Calculated properties

According to r²SCAN ΔSCF on r²SCAN+rVV10 geometries, a surface Al atom (bonded to 3 O, and to O of the adsorbate; 0.3 Å above the adsorbate-free surface's top heavy atom; one of 2 alike) beside intact adsorbed CoCp(CO)2 on bare α-Al2O3(0001) (coverage 0.73 per nm²) (remark: its lab check passed, but had no case like this) has an Al 2p3/2 core-level shift with respect to the substrate line of 0.05 eV, an Al 2p3/2 BE shift from the substrate line (initial-state part only) of -0.29 eV and a final-state contribution to the Al 2p3/2 core-level shift relative to the substrate peak of 0.34 eV.

According to r2SCAN, a Ga atom (neighbours O at 1.80, 1.83 and 1.85 Å; H at 1.66 Å; nearest metal Zn at 3.09 Å; 1.66 Å from the defect) at an O vacancy holding two H (charge 0; as two H on metals; the missing O was bonded to 1 In, 1 Ga and 2 Zn; nearest metals Ga at 1.8 Å, Zn at 1.8 Å, Zn at 2.5 Å, In at 2.9 Å and Zn at 3.5 Å) in amorphous In-Ga-Zn oxide (In:Ga:Zn = 1:3:6) (remark: not checked against measurements; a learned potential made the glass; includes a lasting rearrangement of the glass; with the core hole its sign may differ) has an initial-state Ga 1s core-level binding energy shift relative to the Ga average in the defect-free film of 0.28 eV and a defect-induced initial-state shift in the Ga 1s binding energy of the same atom of 0.29 eV.

According to scalar-relativistic MP2, an isolated pair of neutral Cr and Te atoms (lowest electronic state found, classical scattering by the repulsive part of the potential, by centre-of-mass energy) (remark: not checked against measurements) has a momentum transfer cross-section σ_mt at a collision energy of 100 eV of 4.60 Å².

At the r²SCAN on HSE06 geometries level, Sn on In's site next to a vacancy of Ga in InGaZnO4 (space group P2/m) (Ga and Zn ordered in rows, charge -1, spin 1/2, on the In site with 6 O at a mean 2.19 Å, about C1 symmetry, nucleus: O with 2 Zn at 1.97 to 1.98 Å and 1 Ga at 2.14 Å, with the most spin) shows a nuclear quadrupole coupling constant of ¹⁷O of -12.1 MHz and a Voronoi atomic spin population ρ of 0.771 electrons.

At the rev-vdW-DF2 level, isolated fluorine adatom on an unsupported 2H-MoTe₂ monolayer (remark: such values missed their lab check) shows a (+1/0) charge transition level above the VBM of 0.20 eV, a (+1/0) charge transition level below the CBM of 0.91 eV, a vacuum-referenced (+1/0) charge transition level of -4.88 eV, a (0/-1) charge transition level above the VBM of 0.36 eV, a (0/-1) charge transition level below the CBM of 0.75 eV and a vacuum-referenced (0/-1) charge transition level of -4.72 eV.

At the ωB97M-V//ωB97X-D3(BJ) level, the gas-phase dissociative ionization e⁻ + SbH(NHMe)2 → Sb(NHMe)2 + H⁺ + 2 e⁻ (remark: not checked against measurements) shows an E_th (thermochemical, 0 K) of 16.19 eV.

According to scalar-relativistic r²SCAN, an isolated pair of neutral Ca and Sc atoms (lowest electronic state found, spin-unrestricted) has a N_α − N_β at R = 0.5 Å of 1, a N_α − N_β at R = 0.6 Å of 1, a N_α − N_β at R = 0.7 Å of 1, a N_α − N_β at R = 0.8 Å of 3, a N_α − N_β at R = 0.9 Å of 3 and a N_α − N_β at R = 1 Å of 5.

According to ωB97M-V//r²SCAN+rVV10, the reaction In* + 3 F* + 2 H2(g) → In vacancy + InH2F(g) + 2 HF(g) at a top In atom (originally bonded to 6 F) on InF₃(011̄2) surface (1.17 nm^2 surface supercell) (remark: r2SCAN+rVV10 missed its lab check on which materials etch) has an overall reaction energy per atom removed of 5.24 eV.

At the optB88-vdW//rev-vdW-DF2 level, the reaction CuCl* + H* → Cu* + HCl* on Al-terminated θ-CuAl2(001) (remark: this method puts whole depositions too far uphill; the surface itself rearranges) shows a reaction energy relative to isolated adsorbed species, without coadsorbate interactions of 1.56 eV.

At the rev-vdW-DF2//r²SCAN+rVV10 level, WCl5 adsorbed on a full inhibitor layer of acetic acid (bound by AcOH + OH* → C2H3O2* + H2O; 3.4 per nm²), less one molecule per cell, on a-SiO₂ (4.1 OH/nm²) (simulation cell cross-section 1.45 nm²) (remark: not checked against measurements; one patch of a glass that a learned potential made; the slab has a lower form) shows a molecular ΔE_ads (negative for binding) of -1.09 eV.

According to r²SCAN-D4//ωB97X-D3(BJ), the gas-phase dissociative electron attachment e⁻ + IrCp(PH3) → Ir(PH3)⁻ + Cp (remark: not checked against measurements; a ground state's spin is unsure) has an E_th (thermochemical, 0 K) of 2.48 eV.

At the PBEsol level, diffusion of the interstitial C along the Σ5 (210)[001] symmetric tilt grain boundary in L12 Al3Sc (remark: not checked against measurements) shows a migration energy barrier in the [001] direction of 1.19 eV, a migration energy barrier in the [12̄0] direction of 1.16 eV, a lowest activation energy for migration along the boundary minus that in the bulk of -0.75 eV and a migration barrier in the easiest direction minus the bulk's, plus the segregation energy of -1.09 eV.